With DFT-HSE06, we obtain for cobalt at the rhodium position in GeRh₂Zn [P4/mmm, no. 123] (1 out of 16) a D(E) averaged from about 0.4 eV below to about 0.4 eV above E_F of 0.302 states/eV per atom.
With HSEsol, we obtain for nitrogen at the selenium position (site 4 of 8) in Mo₂Se₈TiW [Cm, no. 8] (1 out of 16) (remark: doubtful: the cells may differ in a second way, such as a distortion that only some of them made, so their differences needn't come from the stated change) a D(E) averaged from about 0.4 eV below to about 0.4 eV above E_F of 0.180 states/eV per atom.
With DFT-PBEsol, we obtain for the neutral indium vacancy in AlInMg [I4mm, no. 107] (27 atoms per supercell) a D(E) averaged from about 0.4 eV below to about 0.4 eV above E_F of 0.444 states/eV per atom.
Calculations on Mg5Rh6Cu [C2/m] with HSE03 yield a D(E) averaged from about 0.4 eV below to about 0.4 eV above E_F of 0.530 states/eV per atom.
With LAK, we obtain for BaSrMg4 [F-43m] a D(E) averaged from about 0.4 eV below to about 0.4 eV above E_F of 0.768 states/eV per atom.
Calculations on PbSnS2 [P3m1] with r2SCAN-L yield a D(E) averaged from about 0.4 eV below to about 0.4 eV above E_F of 0.026 states/eV per atom.
With DFT (LDA), we obtain for fluorine at the oxygen position (site 4 of 8) in Ca₃LaO₁₂Ti₄ [Pm, no. 6] (1 out of 24) a D(E) averaged from about 0.4 eV below to about 0.4 eV above E_F of 0.271 states/eV per atom.
With HISS, we obtain for RuPd7 [Fm-3m] a D(E) averaged from about 0.4 eV below to about 0.4 eV above E_F of 0.913 states/eV per atom.